Simulation summary

compound	symmetry	case	functional	remark	result
elementary step AlH2I* → AlH2* + I* at the Al/Ir-terminated (110) surface of IrAl	-	-	harmonic transition-state theory on rev-vdW-DF2	this method missed its lab check on barriers; the barrier may be far too high, as the path may not begin at the reactant's lowest pose; the saddle is mainly another motion than the bond's breaking	log10 of the reaction probability per collision from the gas (300 °C) 0.0
initially bare Si0.5Ge0.5(100), with buckled dimers (p(2×2)), after adsorbing 4.9 Br per nm²	-	reaction 1/2 Br2(g) → Br(surface), 1.23 nm² cell	r²SCAN+rVV10	this method missed its lab check on metals; one random arrangement of the alloy	mean reaction energy (from zero up to this coverage) -2.21 eV; mean reaction energy (from 3.3 per nm² up to this coverage) -2.12 eV
clean Ru(0001) surface	-	reaction C3H8ClSi* + H2 → SiMe3Cl + H* at a full inhibitor layer of chlorotrimethylsilane (bound by SiMe3Cl → SiC3H8Cl* + ½ H2; 1.9 per nm²), 1.57 nm² cell	r²SCAN+rVV10	some of the layer's molecules broke further as it was packed; the reference surface relaxed to a lower form; the surface rearranged as it relaxed	lower bound on the transition state's imaginary frequency 1022 cm-1; zero-point correction to the transition-state energy (relative to the separated reactants) 0.06 eV
gas-phase dissociation SiMe2(OH)2⁺ → SiMe2(OH) + OH⁺	-	-	ωB97M-V//ωB97X-D3(BJ)	not checked against measurements	dissociation energy at 0 K 9.21 eV
alpha-Al2O3	R-3c	Pd on Al's site, charge +1, no free-carrier scattering, 1e20 defects/cm³, averaged over directions	HSE06 (partly with r²SCAN force constants) + T-matrix and Boltzmann transport	the same calculation in r2SCAN missed its lab check on dopants that give free carriers; the defect's scattering is probably a little low	lattice thermal conductivity at 300 K (with only the defect's force-constant change) 35.0 W/(m K)
ThCr2Si2-type ScCo2Si2	-	r2SCAN structure	r2SCAN	-	product ρλ of resistivity and mean free path (constant mean free path, along a) 17.8 ×10⁻¹⁶ Ω m²; product ρλ of resistivity and mean free path (constant mean free path, along c) 10.5 ×10⁻¹⁶ Ω m²; product ρλ of resistivity and mean free path (constant mean free path, from the conductivity's mean over directions) 14.4 ×10⁻¹⁶ Ω m²
cubic CoSi2	#225	freestanding NW (wire axis ∥ [110], D = 0.46 nm), 5 atoms per repeat, as Co2Si3	RPBE on rescaled r²SCAN geometries	this method missed its lab check on elements' work functions	work function 4.36 eV
amorphous HfO2 on amorphous InGaZnO4	-	In atom (bonded to 5 O at 2.07 to 2.21 Å; 2.6 Å from the defect's centre; 4.5 Å into the amorphous InGaZnO4 from the interface) at an O vacancy (charge +2; 5.2 Å into the amorphous InGaZnO4 from the interface) in a stack	HSE06 ΔSCF	atoms' shifts narrowly missed their lab check; one small model of the interface; includes a wider rearrangement of the stack; atoms move off their sites	core-level In 3d binding-energy shift (relative to the same atom without the defect) 0.57 eV
gas-phase fragmentation of the SbO(OH)⁻ anion to O⁻ and neutral Sb(OH)	-	-	ωB97M-V//ωB97X-D3(BJ)	not checked against measurements	dissociation energy at 0 K 4.57 eV
hydroxylated anatase TiO2 (001) facet with 4.7 singly coordinated OH groups per nm²	-	Ti atom (in C4H12N2Ti; bonded to 2 N, and to 3 O of the surface) of the adsorbed product of the step O-H* + O-Ti(NMe2)3* → (O)2Ti(NMe2)2* + HNMe2 (earlier: Ti(NMe2)4 binds at O-H and loses NMe2 as HNMe2), coverage 0.78 per nm²	r²SCAN ΔSCF on r²SCAN+rVV10 geometries	not checked against measurements; the real surface's full reconstruction is left out; the product may have lower forms; less sure for a transition metal in a compound	core-level Ti 2p3/2 binding-energy shift (relative to Ti bonded to 4 N in gaseous Ti(NMe2)4) 1.77 eV; initial-state part of the Ti 2p3/2 shift (relative to Ti bonded to 4 N in gaseous Ti(NMe2)4) 2.78 eV; final-state (screening) part of the Ti 2p3/2 shift (relative to Ti bonded to 4 N in gaseous Ti(NMe2)4) -1.01 eV
SiFN(CH3)2_ads → N(CH3)2_ads + SiF_ads step on the Ru/Si-terminated surface of CsCl-type RuSi(110)	-	-	RPBE//rev-vdW-DF2	not checked against measurements	reaction energy (each species adsorbed separately) 0.95 eV
polar o-phase (Pca21) Hf0.5Zr0.5O2 (011) film with 6 layers of metal ions and vacuum on both sides	-	polar axis c, Hf and Zr in alternate planes, with 3 H2O taken up on each face and 1 × (H⁺ taken off on the positive face and H⁺ added on the negative face) per 37 Å² cell	r²SCAN+rVV10	not checked against measurements; some molecules are loosely bound and turn easily; sensitive to the arrangement of H	vacuum level at the polarization's positive face minus that at its negative face -0.30 eV; change in ionisation energy from the bare film (from the bulk band edge, mean of both faces) -0.30 eV